Calculations on spinel ZnRh2O4 with r2SCAN yield a bulk modulus B of 201 GPa.
Calculations on Sr2Ru7B8 [P42/m] with r2SCAN yield an unscreened free-carrier plasma energy ħω_p of 2.07 eV, a minimum unscreened ħω_p over polarizations of 1.86 eV, a first (lowest) plasmon energy of 18.23 eV, a solar absorptance at zero transmittance of 52 %, a T_vis of a 10 nm film of 23 % and a width of the hyperbolic region of 0.00 eV.
With r2SCAN, we obtain for La2Pt3Al5 [Ibam] a La 5d PDOS per atom integrated over occupied states of 2.2, an occupied La 5d band centre relative to EF of -2.50 eV, a La 4f PDOS per atom integrated over occupied states of 0.2, an occupied La 4f band centre relative to EF of -1.98 eV, a Pt 5d PDOS per atom integrated over occupied states of 9.0 and an occupied Pt 5d band centre relative to EF of -3.89 eV.
With r2SCAN, we obtain for CrAgAu6 [P4/mmm] a magnetisation μ0M of 0.38 T and a spin polarisation P(EF) of -19 %.
Calculations on Ca3ZnAl4 [Pmmn] with r2SCAN yield a worst-axis ρ0λ of 71.9 ×10⁻¹⁶ Ω m².
Calculations on ZrMnAl2 [Cmcm] with r2SCAN yield a NN Mn–Al separation of 2.54 Å and a NN Zr–Mn separation of 2.81 Å.
With r2SCAN, we obtain for Ba2Au4Ge3Si [P-4m2] a modulus of rigidity of 33.8 GPa, a modulus of elasticity of 88.1 GPa, a lateral contraction ratio ν of 0.31, a density ρ of 9.69 g/cm3, a bulk modulus of elasticity of 75.5 GPa and a universal elastic anisotropy index of 0.23.
With r2SCAN+rVV10, we obtain for BaAgAuSiTe4 [C2] an E_f of -0.6 eV atom⁻¹.
With r2SCAN, we obtain for Ni5Zn2Al [I4/mmm] a DOS(EF) of 0.54 per eV per atom.
With r2SCAN + spin-orbit coupling, we obtain for Ba5Sn2P6 [Pbam] a valence-band spin splitting of 0.00 meV, a coefficient α of the SOC-induced valence-band spin splitting of 0.00 eV Å, a spin splitting ΔCB of 0.00 meV and a linear spin-splitting coefficient of the conduction band of 0.00 eV Å.
With r2SCAN+rVV10, we obtain for C11H18N6 [P-1] a C 2p PDOS per atom integrated over occupied states of 2.7, a carbon 2p band centre (filled states only, valence band top at zero) of -5.90 eV, a H 1s PDOS per atom integrated over occupied states of 0.7, a hydrogen 1s band centre (filled states only, valence band top at zero) of -5.91 eV, a N 2p PDOS per atom integrated over occupied states of 3.5 and a nitrogen 2p band centre (filled states only, valence band top at zero) of -4.28 eV.
With r2SCAN+rVV10, we obtain for K2ZnSe2 [Ibam] an effective electron mass in the c direction of 0.24 m0, an a-axis electron effective mass of 0.27 m0 and an electron effective mass along [010] of 0.28 m0.